Simulation summary

Compound  System  Theory  Remark  Spin-only total magnetic moment of the supercell, charge state +1 [μ_B]  Closest-neighbor bond length of the Si atom, to C, charge state +1 [Å]  IAO charge on the silicon atom (q = +1) [e]  Hirshfeld spin on the main spin-bearing atom, Si, q = +1 [μ_B]
Si on C's site near the interface of SiO2 on 4H-SiC(1-100)  2.1 Å into the 4H-SiC from interface 2, at a site bonded to 4 Si  HSE06  one site in one model  1  1.856  0.82  0.27